Calculated properties

Q: What does r2SCAN+rVV10 give for Sr4NpN4 in C2/m?
A: The hole density of states mass is 1.3 m_e, the effective density of valence states at 300 K is 3.9e+19 per cm³ and the distance to the next valence band of its spin is 0.87 eV.

Task: estimate the r2SCAN+rVV10 result for AgAuCl6 in C2/m.
Answer: hole density of states mass 3.9 m_e, effective density of valence states at 300 K 1.9e+20 per cm³ and distance to the next valence band 0.56 eV

Q: What does r2SCAN meta-GGA give for NaSb3O4Cl2 in #38?
A: The hole density of states mass is 2.1 m_e, the effective density of valence states at 300 K is 7.7e+19 per cm³ and the distance to the next valence band is 0.54 eV.

Q: What does r2SCAN+rVV10 give for MnB12H12 in #12?
A: The hole density of states mass is 7.5 m_e, the effective density of valence states at 300 K is 5.2e+20 per cm³ and the distance to the next valence band of its spin is 0.00 eV.